First-principles data

As1 Ga1 [F-43m], ordered alloy formed by replacing 1 out of every 8 As atoms with Sb, neutral Ga<sub>8</sub>As<sub>7</sub>Sb supercell, space group F-43m, (111)[11-2] shear, all other stress components relaxed by r²SCAN => strain normal to the shear plane at 1.4% shear strain 0.0 %, strain normal to the shear plane at 3.5% shear strain 0.0 %, strain normal to the shear plane at 7% shear strain 0.1 %, strain normal to the shear plane at 10.5% shear strain 0.1 %, strain normal to the shear plane at 14% shear strain 0.2 %, strain normal to the shear plane at 17.5% shear strain 0.2 %
SiC [P63mc], 4H polytype, in shear on (0001) along [1-100], other stresses relaxed by r²SCAN => strain normal to the shear plane at 1.4% shear strain 0.0 %, strain normal to the shear plane at 3.5% shear strain 0.0 %, strain normal to the shear plane at 7% shear strain 0.1 %, strain normal to the shear plane at 10.5% shear strain 0.2 %, strain normal to the shear plane at 14% shear strain 0.3 %, strain normal to the shear plane at 17.5% shear strain 0.5 %